1. mikasaite (Fe2S3O12), +2% (0001) biaxial strain: GGA-PBEsol out-of-plane strain normal to (0001) -1.857 %
2. moschelite (dimercury diiodide) [I4/mmm, No. 139], P = 1 GPa: DFT-LDA hole effective mass (harmonic mean over directions) 0.398 m_0
3. TaNbBi2 [Pc]: PET-OMAD-S (machine-learned potential) arithmetic mean of the Voigt and Reuss shear moduli 42.61 GPa, modulus of elasticity (Hill average) 114.1 GPa, Voigt-Reuss-Hill Poisson ratio ν_VRH 0.339, longitudinal acoustic velocity (polycrystalline average) 3.690 km s⁻¹, polycrystalline transverse sound velocity 1.824 km s⁻¹, Θ_D (elastic) 216.2 K
4. ScAgTi2O6 [I-42m, No. 121]: r²SCAN volumetric mass density 5.288 g/cm³, average nearest-neighbor distance 2.034 Å, cell parameter a 5.269 Å, cell parameter along the c axis 7.796 Å, average distance from the Ag site to its 8 nearest neighbors 2.595 Å
5. CdSnSi2O7 [C2, No. 5]: PBE0@PBE calculated band gap 5.06 eV
6. ordered Si0.5Sn0.5 [Pmma, No. 51], -2.4% biaxial strain in (001), no Poisson relaxation: PET-MAD-S 1.6 (machine-learned potential) lowest Γ-point phonon frequency excluding acoustic modes (imaginary reported as negative) 72.19 cm⁻¹
7. PtReSe2Te2 [Pm, No. 6]: r²SCAN+rVV10 cell parameter a 5.684 Å, length of lattice vector b 3.577 Å, cell parameter along the c axis 6.861 Å, volumetric mass density 9.471 g/cm³, average nearest-neighbor distance 2.554 Å, conventional unit cell angle β 93.29 °
8. InGaSeTe [P-6m2], +3.6% uniaxial strain along [11-20]: SevenNet-0+D3(BJ) (machine-learned potential) lowest Γ-point phonon frequency excluding acoustic modes (imaginary reported as negative) -25.16 cm⁻¹